Crystal, Space group, Functional, Electronic density of states near the Fermi level (within about 0.2 eV) [states/eV per atom]
VWGeSi3, P4mm, r2SCAN meta-GGA, 0.309